Within HSE06, WC-type MoP ([1-100] axis strained uniaxially by +0.8%) is found to have a density of electronic states g(E) within roughly 0.2 eV on either side of the Fermi level of 0.293 states/eV per atom, an average Fermi velocity of 7.772 10⁵ m/s, an E_strain of 0.956 meV atom⁻¹ and a uniaxial stress (tension positive) of 2.663 GPa.
Within r2SCAN, V2TaNbN4 [P3m1] is found to have a density of electronic states g(E) within roughly 0.2 eV on either side of the Fermi level of 0.566 states/eV per atom.
RuPt3 [Pm-3m] was studied in PBEsol, where its density of electronic states g(E) within roughly 0.2 eV on either side of the Fermi level equals 1.482 states/eV per atom, its average Fermi velocity equals 3.402 10⁵ m/s, its directionally averaged bare plasma frequency equals 7.643 eV and its direction-averaged ρλ equals 4.330 10⁻¹⁶ Ω m².
trigonal Au2LaSrP2 [P-3m1] was studied in optB88-vdW, where its density of electronic states g(E) within roughly 0.2 eV on either side of the Fermi level equals 0.373 states/eV per atom.
CaRu2GeAs [I4mm] was studied in HISS, where its density of electronic states g(E) within roughly 0.2 eV on either side of the Fermi level equals 0.344 states/eV per atom.
Within PBEsol, trigonal Rh2Sc3 [P-3m1] is found to have a density of electronic states g(E) within roughly 0.2 eV on either side of the Fermi level of 0.723 states/eV per atom, a G_VRH of 33.37 GPa, a VRH Young's modulus of 90.96 GPa, an elastic stiffness constant C11 of 152.7 GPa, an elastic stiffness constant C12 of 86.24 GPa and an elastic stiffness constant C13 of 94.60 GPa.
Within PBEsol, FrCoF6 [R-3] is found to have a density of electronic states g(E) within roughly 0.2 eV on either side of the Fermi level of 0.938 states/eV per atom, a spin polarisation in the vicinity of the Fermi level of -100 %, a G_VRH of 4.59 GPa, a VRH Young's modulus of 11.93 GPa, an elastic stiffness constant C11 of 17.45 GPa and an elastic stiffness constant C12 of 4.78 GPa.
cubic CrNb3C4 [Pm-3m] ((001) biaxial strain, ε∥ = +2%, ε⊥ = 0) was studied in AM05, where its density of electronic states g(E) within roughly 0.2 eV on either side of the Fermi level equals 0.367 states/eV per atom, its spin polarisation in the vicinity of the Fermi level equals 1.70 %, its largest local magnetic moment (spin contribution) equals 2.118 μB, its E_strain equals 19.82 meV atom⁻¹ and its mean in-plane stress (negative in compression) equals 14.29 GPa.
Within optB88-vdW, monoclinic HfSeTe [C2/m] is found to have a density of electronic states g(E) within roughly 0.2 eV on either side of the Fermi level of 0.112 states/eV per atom.
Within SOGGA, Co2Ni2GeSi [P4mm] is found to have a density of electronic states g(E) within roughly 0.2 eV on either side of the Fermi level of 1.170 states/eV per atom, a spin polarisation in the vicinity of the Fermi level of -34.27 % and a largest local magnetic moment (spin contribution) of 0.310 μB.
Within r²SCAN+rVV10, NiNbAl2 [P4/mmm] is found to have a density of electronic states g(E) within roughly 0.2 eV on either side of the Fermi level of 0.532 states/eV per atom, an average Fermi velocity of 4.235 10⁵ m/s, a directionally averaged bare plasma frequency of 4.541 eV, an ωp (basal plane) of 4.565 eV, a Drude ħω_p (c-axis component) of 4.492 eV and a direction-averaged ρλ of 11.43 10⁻¹⁶ Ω m².
tetragonal HgRuMo [I4mm] (lattice parameters set to MoRuAu values) was studied in HSE06, where its density of electronic states g(E) within roughly 0.2 eV on either side of the Fermi level equals 0.359 states/eV per atom and its average Fermi velocity equals 4.908 10⁵ m/s.
tetragonal FePdOTe [P4/nmm] (at p = 1.5 GPa) was studied in PBEsol, where its density of electronic states g(E) within roughly 0.2 eV on either side of the Fermi level equals 0.793 states/eV per atom, its spin polarisation in the vicinity of the Fermi level equals -38.72 % and its largest local magnetic moment (spin contribution) equals 2.687 μB.
tetragonal GaInAsSb [P4mm] (under biaxial strain of +1.5% in the (001) plane) was studied in PBEsol, where its density of electronic states g(E) within roughly 0.2 eV on either side of the Fermi level equals 0.373 states/eV per atom, its average Fermi velocity equals 8.095 10⁵ m/s, its directionally averaged bare plasma frequency equals 5.497 eV, its ωp (basal plane) equals 6.520 eV, its Drude ħω_p (c-axis component) equals 2.373 eV and its direction-averaged ρλ equals 15.05 10⁻¹⁶ Ω m².
tetragonal Zn2Cu2CaB [P4/mmm] was studied in HISS, where its density of electronic states g(E) within roughly 0.2 eV on either side of the Fermi level equals 0.198 states/eV per atom, its G_VRH equals 44.55 GPa, its VRH Young's modulus equals 114.2 GPa, its elastic stiffness constant C11 equals 203.4 GPa, its elastic stiffness constant C12 equals 21.33 GPa and its elastic stiffness constant C13 equals 45.75 GPa.
Within optB88-vdW, hexagonal AlZnMg2 [P63/mmc] is found to have a density of electronic states g(E) within roughly 0.2 eV on either side of the Fermi level of 0.375 states/eV per atom.
orthorhombic Al4NAs3 [Amm2] was studied in mBEEF, where its density of electronic states g(E) within roughly 0.2 eV on either side of the Fermi level equals 0.051 states/eV per atom.
Within HSE06, tetragonal CuMo4 [I4/m] is found to have a density of electronic states g(E) within roughly 0.2 eV on either side of the Fermi level of 0.647 states/eV per atom.
Within HSE12s+SOC, orthorhombic W2VC2 [Immm] is found to have a density of electronic states g(E) within roughly 0.2 eV on either side of the Fermi level of 0.316 states/eV per atom.
hexagonal Al3Ta2Hf2 [P6/mmm] was studied in HISS, where its density of electronic states g(E) within roughly 0.2 eV on either side of the Fermi level equals 0.367 states/eV per atom.
Within LDA, orthorhombic Ga3AgSc2 [Pmm2] (at p = 16 GPa) is found to have a density of electronic states g(E) within roughly 0.2 eV on either side of the Fermi level of 0.546 states/eV per atom.
hexagonal V3N [P6322] was studied in optB88-vdW, where its density of electronic states g(E) within roughly 0.2 eV on either side of the Fermi level equals 1.146 states/eV per atom.
orthorhombic AlVNb6 [Cmmm] was studied in TM, where its density of electronic states g(E) within roughly 0.2 eV on either side of the Fermi level equals 1.159 states/eV per atom.
Within WC, tetragonal GaHf2Sb3 [P-4m2] (at p = 6 GPa) is found to have a density of electronic states g(E) within roughly 0.2 eV on either side of the Fermi level of 0.343 states/eV per atom.
tetragonal AgCuSr2 [P4/mmm] was studied in PBEsol+SOC, where its density of electronic states g(E) within roughly 0.2 eV on either side of the Fermi level equals 0.798 states/eV per atom and its average Fermi velocity equals 4.622 10⁵ m/s.
Within PBEsol, SnTiGe2Te2 [P4mm] is found to have a density of electronic states g(E) within roughly 0.2 eV on either side of the Fermi level of 0.435 states/eV per atom.
Within HSE12s, hexagonal Cu3Ni2Al [P6/mmm] (remark: doubtful: the k-mesh, or the interpolation on it, may be too coarse) is found to have a density of electronic states g(E) within roughly 0.2 eV on either side of the Fermi level of 0.329 states/eV per atom.
Within PBEsol, tetragonal ZnPdLaGe2 [I-4m2] ((110) biaxial strain, ε∥ = +2%, ε⊥ = 0) is found to have a density of electronic states g(E) within roughly 0.2 eV on either side of the Fermi level of 0.259 states/eV per atom, an E_strain of 10.66 meV atom⁻¹ and a mean in-plane stress (negative in compression) of 4.314 GPa.
trigonal TiHf2Te6 [P-3m1] (under biaxial strain of -2% in the (0001) plane) was studied in r²SCAN-L, where its density of electronic states g(E) within roughly 0.2 eV on either side of the Fermi level equals 0.328 states/eV per atom.
cubic InTa3 [Pm-3n] was studied in r2SCAN, where its density of electronic states g(E) within roughly 0.2 eV on either side of the Fermi level equals 1.383 states/eV per atom.
Within LDA, trigonal MoNbZr [P3m1] is found to have a density of electronic states g(E) within roughly 0.2 eV on either side of the Fermi level of 1.119 states/eV per atom and an average Fermi velocity of 3.877 10⁵ m/s.
Within r2SCAN, TiCo2Pt [P4/mmm] (remark: doubtful) is found to have a density of electronic states g(E) within roughly 0.2 eV on either side of the Fermi level of 0.528 states/eV per atom, an average Fermi velocity of 3.107 10⁵ m/s, a spin polarisation in the vicinity of the Fermi level of -89.04 % and a largest local magnetic moment (spin contribution) of 1.409 μB.